DFT results

Q: What does time-dependent r2SCAN give for W5B4C3 in P-6m2?
A: The main peak position of the TDDFT energy-loss function is 27.0 eV.

Q: What does r2SCAN, intrinsic part, bands filled at 300 K give for Lu₂Hf₂N₃ in No. 12?
A: The intrinsic spin Hall conductivity calculated with r²SCAN is -400 ħ/e S/cm and the σ_SH (r2SCAN, spin ∥ spin current) is 223 ħ/e S/cm.

Q: What does AMSET without the carriers' screening of phonons (r2SCAN's bands fitted to HSE06's, with spin-orbit coupling) give for stannite-type Cu₂CdSiTe₄ (temperature: 300, bands: hse06, carriers: holes, doping: 19)?
A: The p-type Seebeck coefficient S (10¹⁹ cm⁻³, 300 K, AMSET) is 262 μV/K, the (S²σ)_max for hole doping (AMSET, T = 300 K) is 14.3 μW/(cm K²), the peak thermoelectric power factor (PF) for holes along the most favorable axis calculated with AMSET at 300 K is 14.8 μW/(cm K²), the p-type power factor anisotropy at 300 K (AMSET, best-axis peak over worst-axis value at the same doping) is 1.1 and the maximum p-type thermoelectric figure of merit at 300 K (assumed κ_L) is 0.34.

Q: What does r2SCAN+rVV10 give for LiC6 in P6/mmm?
A: The magnetic moment is 0.0 Bohr magnetons per atom.

Q: What does HSE06 with spin-orbit coupling where it matters, over all directions give for ScSb₃Te₆ in No. 166?
A: The average electron effective mass is 0.41 mₑ.

Task: estimate the DFT-r2SCAN result for MnCmO₃ in No. 62.
Answer: largest atomic magnetic moment 6.38 Bohr magnetons, volume magnetization μ_0M 0.59 T and magnetic energy difference ΔE = E_other − E_FM (lowest-energy other order) -40 meV per magnetic atom

Task: estimate the derived from AMSET without the carriers' screening of phonons (r2SCAN's bands fitted to HSE06's, with spin-orbit coupling), and from the phonons' Boltzmann equation (r2SCAN) result for Th3As4 in I-43d (temperature: 300).
Answer: maximum n-type thermoelectric figure of merit at 600 K (κ_L scaled from 300 K) 0.51

Task: estimate the DFT-HSE06 result for Tl₂PbTeCl₂ in No. 139.
Answer: calculated smallest valence-to-conduction band separation at the same k-point 1.52 eV

Q: What does DFT-HSE06 give for Cs₆RbNaPb₈ in No. 205?
A: The calculated VBM–CBM gap is 1.3 eV.

Q: What does Boltzmann equation in r2SCAN give for CdZnTeS in No. 25 (temperature: 300)?
A: The average lattice thermal conductivity at 300 K (r2SCAN) is 6.8 W/(m·K), the 300 K lattice thermal conductivity (LTC) in the lowest-κ direction from r2SCAN Boltzmann transport calculations is 5.61 W/(m·K), the r2SCAN Boltzmann-transport lattice thermal conductivity anisotropy (highest/lowest direction) at 300 K is 1.35, the average relative linewidth ⟨Γ/ω⟩ at 300 K from the r2SCAN phonon Boltzmann equation is 1.77 % and the wave-like tunneling fraction of the lattice thermal conductivity at 300 K from the Boltzmann transport equation with r2SCAN is 0.74 %.

Q: What does DFT-r2SCAN give for CsHg₂AlTe₄(0001) in No. 152?
A: The ionisation energy is 4.4 eV.

Task: estimate the DFT-r2SCAN result for lithium metavanadate in No. 15.
Answer: magnetic moment 0.0 Bohr magnetons per atom

Task: estimate the G0W0 with spin-orbit coupling result for CsKI₂ in No. 227.
Answer: calculated VBM–CBM gap 6.2 eV

Q: What does r2SCAN+rVV10 give for HgBS in No. 164?
A: The volumetric mass density is 7.75 g/cc, the decomposition energy ΔE_d (compound minus competing phases) is 36 meV per atom, the cohesive energy per atom is 3.66 eV per atom and the electronic density of states at the Fermi level N(E_F) is 0.13 per eV per atom.

Q: What does DFT-PBEsol give for Li₄RhAu₆Ge₆ in No. 229?
A: The calculated VBM–CBM gap is 0.0 eV.

Task: estimate the r2SCAN+rVV10 result for PF₃·2HF in No. 1.
Answer: mean atomic volume 12 Å³ per atom

Q: What does DFT-r2SCAN give for ZnAlAsS in R3m (temperature: 300, grain: 20)?
A: The phonon thermal conductivity along the c axis at 300 K from r2SCAN Boltzmann transport calculations is 17.27 W/(m·K).

Q: What does DFT-r2SCAN give for Zr2Ag5B2 in P-3m1?
A: The formation energy is -0.3 eV per atom.

Task: estimate the DFT-r2SCAN result for Ag₂HgGeS₄ in No. 121.
Answer: mean atomic volume 23 Å³ per atom

Q: What does DFT-r2SCAN give for Ca₃NdCu₂Al₂O₁₀ in No. 4 (wavelength: 555, thickness: 200)?
A: The yellowness (b*) is 5, the C*_ab is 18, the solar absorption efficiency of a flat surface is 79 %, the luminous transmittance in daylight (200 nm film) is 12 %, the width of the energy window where the principal components of Re ε differ in sign is 0.29 eV and the absolute reflectance anisotropy between polarizations at 555 nm is 2 points.

Q: What does DFT (LDA) give for La₂InH in No. 129?
A: The formation energy is -0.5 eV per atom.

Q: What does DFT-r2SCAN give for LiHoMgWN₄ in No. 33?
A: The static dielectric constant κ is 11.

Q: What does DFT-r2SCAN give for CaPtO₃ in No. 63 (temperature: 300)?
A: The phonon thermal conductivity along the c axis at 300 K from r2SCAN Boltzmann transport calculations is 22.05 W/(m·K).

Q: What does DFT-r2SCAN give for Ti₂Fe₂Ir₂ZnSi in No. 99?
A: The volumetric mass density is 11.19 g/cc, the decomposition energy ΔE_d (compound minus competing phases) is 67 meV per atom, the cohesive energy per atom is 5.47 eV per atom and the electronic density of states at the Fermi level N(E_F) is 0.05 per eV per atom.